First-principles data

crystal, space group, case, functional, remark, result
orthorhombic BeCd2HgSe4, No. 25, -, PET-OMAD-S+D3(BJ) (machine-learned potential), -, min. optical phonon freq. at Γ (imag. as negative) 19.33 cm-1; orientation-averaged phonon thermal conductivity at room temperature 1.436 W/(m K); average lattice thermal conductivity of the isotopically pure crystal at room temperature 1.453 W/(m K)
KLiMg3O4, Cm, -, HSE, -, min. optical phonon freq. at Γ (imag. as negative) 109.7 cm-1
Ag2CaCl4, C2/m, -, r²SCAN, -, min. optical phonon freq. at Γ (imag. as negative) 32.68 cm-1; average ε∞ 3.247; directionally averaged long-wavelength refractive index 1.802
LaRh2B2O, I4/mmm, -, MACE-MPA-0 (machine-learned potential), -, min. optical phonon freq. at Γ (imag. as negative) 89.88 cm-1
tetragonal FeNi4, No. 87, -, SevenNet-0 (machine-learned potential), -, min. optical phonon freq. at Γ (imag. as negative) 172.2 cm-1
rhombohedral In4PAsSb2, No. 160, at 1.5 GPa, GGA-PBEsol, -, min. optical phonon freq. at Γ (imag. as negative) 25.70 cm-1
hexagonal BaAu2, No. 191, -, PET-OMat-S (machine-learned potential), -, min. optical phonon freq. at Γ (imag. as negative) 44.52 cm-1
hexagonal AlC2, No. 191, on the lattice of AlB2, GGA-PBEsol, -, min. optical phonon freq. at Γ (imag. as negative) -1066 cm-1
orthorhombic TaW3Mo4, No. 47, +1.5% biaxial strain in the (100) plane, GGA-PBEsol, -, min. optical phonon freq. at Γ (imag. as negative) 97.37 cm-1
orthorhombic Sn2Se, No. 63, at 2 GPa, LDA, -, min. optical phonon freq. at Γ (imag. as negative) -33.72 cm-1
cubic NbNiCo4, No. 216, on the lattice of NbIrCo4, r²SCAN, -, min. optical phonon freq. at Γ (imag. as negative) 96.92 cm-1
rhombohedral K3Cu3Sb2, No. 166, -, PET-OMAD-S (machine-learned potential), -, min. optical phonon freq. at Γ (imag. as negative) -47.55 cm-1
Sn5SSe3Te, I4mm, -, PET-OMAD-S (machine-learned potential), -, min. optical phonon freq. at Γ (imag. as negative) -57.19 cm-1
tetragonal WCu2Ni, No. 123, on the lattice of WRu2Ni, GGA-PBEsol, -, min. optical phonon freq. at Γ (imag. as negative) 90.80 cm-1
Hf4VRu, P4/mmm, -, GGA-PBEsol, not the ground state, min. optical phonon freq. at Γ (imag. as negative) 44.38 cm-1
orthorhombic NbPdGeSi, No. 31, -, r²SCAN, -, min. optical phonon freq. at Γ (imag. as negative) 92.34 cm-1
tetragonal Sr2Mn3As2O2, No. 119, on the lattice of Ba2Mn3As2O2, MACE-MPA-0 (machine-learned potential), -, min. optical phonon freq. at Γ (imag. as negative) 69.63 cm-1
cubic Sc2CuPd, No. 225, on the lattice of Sc2PtPd, r²SCAN, -, min. optical phonon freq. at Γ (imag. as negative) 72.62 cm-1; EPC constant λ 0.447; average distance an electron travels between collisions at room temperature 5.064 nm
TaNbMo2P4, Pmm2, -, HSE, -, min. optical phonon freq. at Γ (imag. as negative) 121.2 cm-1
orthorhombic Li2H4O2BrI, No. 25, "+1% uniaxial strain along [001], other dimensions held", GGA-PBEsol, -, min. optical phonon freq. at Γ (imag. as negative) 43.17 cm-1; average ε∞ 3.273; directionally averaged long-wavelength refractive index 1.809
trigonal Ga3AlP2Sb2, No. 156, -, HSE, -, min. optical phonon freq. at Γ (imag. as negative) 44.01 cm-1
Mg2HgZn2S5, R3m, -, HSE, -, min. optical phonon freq. at Γ (imag. as negative) 28.54 cm-1
trigonal ScInGaN3, No. 156, at 3 GPa, GGA-PBEsol, -, "min. optical phonon freq. at Γ (imag. as negative) 115.4 cm-1; orientation-averaged phonon thermal conductivity at room temperature 7.404 W/(m K); κL (⊥ c, 300 K) 7.691 W/(m K); lattice thermal conductivity κL along c at room temperature 6.830 W/(m K); average lattice thermal conductivity of the isotopically pure crystal at room temperature 7.422 W/(m K)"
trigonal Pb2SnSe2Te, No. 164, +1.5% biaxial strain in the (10-10) plane, rev-vdW-DF2, -, min. optical phonon freq. at Γ (imag. as negative) -34.44 cm-1
lonsdaleite Ge, -, +1% uniaxial strain along [1-100], LDA, -, min. optical phonon freq. at Γ (imag. as negative) 48.73 cm-1
CdZn4Se5, I-4m2, -, GGA-PBEsol, -, min. optical phonon freq. at Γ (imag. as negative) 40.78 cm-1
tetragonal Ta4Nb3V, No. 123, -, PET-OMat-S (machine-learned potential), -, min. optical phonon freq. at Γ (imag. as negative) 29.25 cm-1
orthorhombic AgHS, No. 39, -0.75% biaxial strain in the (100) plane, PET-OMat-S+D3(BJ) (machine-learned potential), -, min. optical phonon freq. at Γ (imag. as negative) 40.80 cm-1
trigonal CsAg2ScP2O8, No. 164, on the lattice of CsK2ScP2O8, GGA-PBEsol, -, min. optical phonon freq. at Γ (imag. as negative) -167.9 cm-1
Y2Cu3Zn, R-3m, -, GGA-PBEsol, -, min. optical phonon freq. at Γ (imag. as negative) 111.7 cm-1
cubic BaTeF6, No. 225, -, r²SCAN, -, min. optical phonon freq. at Γ (imag. as negative) -55.03 cm-1
tetragonal Be2SnSiP4, No. 82, +2% biaxial strain in the (001) plane, r²SCAN, -, min. optical phonon freq. at Γ (imag. as negative) 141.2 cm-1; average ε∞ 9.328; directionally averaged long-wavelength refractive index 3.054